Computed values

Crystal & Symmetry & Case & Functional & Remark & Result \\
\hline
Ag/Ta(100) (single adatom) & - & - & RPBE & the same calculation in r2SCAN+rVV10 missed its lab check on barriers & E$_{d}$ (hopping, easiest direction) 0.372 eV \\
a free-standing (011) film of 8 cation layers cut from non-polar orthorhombic (Pbcn) ZrO2 & - & indexed on a 5.0 × 5.6 × 5.2 Å cell, bare & HSE06 on r2SCAN+rVV10 geometries & not checked against measurements; the Pbcn crystal isn't quite a minimum; it may have no barrier to the lower form; only metastable & surface energy (mean of both faces) 1.62 J/m² \\
Ta2N & P-31m & La migration by the vacancy mechanism, on Ta's site, paired with a vacancy of Ta, rich limits set by the pure elements or spontaneous vacancies, ignoring other compounds & RPBE on r2SCAN geometries & the same calculation in r2SCAN missed its lab check; diffusion in real samples may be far faster & activation energy for diffusion including vacancy formation in the tantalum-rich limit 5.43 eV; activation energy for diffusion including vacancy formation in the nitrogen-rich limit 4.25 eV \\
pristine ZrN(100) & - & ordered monolayer of the phosphonic acid C8H19O3P (R-PO(OH)2 → RPO3H* + ½ H2, R = octyl), molecules packed at 4.77 per nm², 1 to a cell & rev-vdW-DF2 & this kind of calculation missed its lab check & z$_{max}$(molecules) − z$_{max}$(uncoated surface), excluding H atoms 12.4 Å \\
step CH$_{3}$CH$_{2}$OH* → CH$_{3}$CH$_{2}$O* + H* on TMM-precovered Ru(0001) (2.9 TMM/nm²) & - & 1.02 nm² cell, tmm: trimethylenemethane & optB88-vdW//rev-vdW-DF2 & the same calculation in rev-vdW-DF2 missed its lab check on clean surfaces' barriers; it binds differently on the clean surface & difference in gas-referenced transition-state energy between the covered and clean surfaces (covered − clean) 0.49 eV \\
α-quartz SiO2 & P3221 & P on Si's site next to a vacancy of Si, net spin 0 μB at charge -1 and 1 μB at charge -2 & HSE06 hybrid DFT & a lower electronic state was found; one charge is never the lowest (negative U); one vibration describes it poorly; from an extrapolated curve; such values missed their lab check & S (q = -2, from the q = -1 geometry) 210 \\
V$_{2}$N (divanadium nitride) & P$\bar{3}$1m, #162 & Ir impurity, element-rich limits at μ$_{i}$ = μ$_{i}$(pure element) or where a vacancy formation energy reaches zero, other compounds neglected & r2SCAN meta-GGA & not checked against measurements & Q$_{int}$ (equilibrium, V-rich, from the most stable site) 4.55 eV; Q$_{int}$ (equilibrium, N-rich, from the most stable site) 6.19 eV \\
reaction Cu(hfac)(vtms)(g) + 2 Al(CH3CH(CH2)CH3)3(g) → CuAl2(s) + vtms(g) + 19/8 CH3C(CH2)CH3(g) + 13/2 CH2CCH2(g) + 2 H2O(g) + 6 HF(g) & - & hfac: hexafluoroacetylacetonate, vtms: vinyltrimethylsilane, SiC5H12 & rev-vdW-DF2 & this method missed its lab check, putting depositions too far uphill & ZPE-uncorrected reaction energy (electronic energies only) 12.53 eV; reaction Gibbs energy at 200 °C with all gaseous species at partial pressures of 1 bar -0.04 eV; reaction Gibbs energy at 300 °C with all gaseous species at partial pressures of 1 bar -2.40 eV; reaction Gibbs energy at 400 °C with all gaseous species at partial pressures of 1 bar -4.75 eV \\
the gas-phase protolysis Nb(OH)2F3 + H2O → Nb(OH)3F2 + HF & - & - & r2SCAN-D4//ωB97X-D3(BJ) & the same calculation in ωB97M-V missed its lab check on transition metals' reaction enthalpies & heat of reaction ΔH at 298 K 38.8 kJ/mol \\
GaAlSb2 & P-4m2 & Co on Ga's site, an ordered alloy & r2SCAN+rVV10 & - & shortest Co–Sb separation, defect charge 0 2.52 Å; cobalt displacement from the lattice site in the 0 charge state 0.04 Å; shortest Co–Sb separation, defect charge -1 2.54 Å; cobalt displacement from the lattice site in the -1 charge state 0.03 Å \\
monoclinic hafnium(IV) oxide & - & (V$_\text{O}$ + Nb$_\text{Hf}$) complex, charge +1, on the O site with 4 Hf at 2.14 to 2.25 Å, atom: Nb with 6 O at 1.93 to 2.25 Å, part of the defect & r2SCAN ΔSCF & such values missed their lab check, which had only other elements & Nb 3d XPS chemical shift vs. Nb on the Hf site (q = +1) -1.53 eV; initial-state Nb 3d binding-energy shift with respect to the Nb_Hf defect with charge +1 -1.05 eV; final-state screening term in ΔE$_{B}$(Nb 3d) relative to Nb_Hf(q = +1) -0.48 eV \\
H2 adsorbed on Ir(111) precovered with 2.5 Me-amd per nm² & - & 1.61 nm² cell, Me-amd: N,N'-dimethylacetamidinate & RPBE//rev-vdW-DF2 & the same calculation in rev-vdW-DF2 missed its lab check on clean surfaces; the clean surface's cell may differ in width & adsorption energy difference from the bare surface (positive if weaker) 0.02 eV \\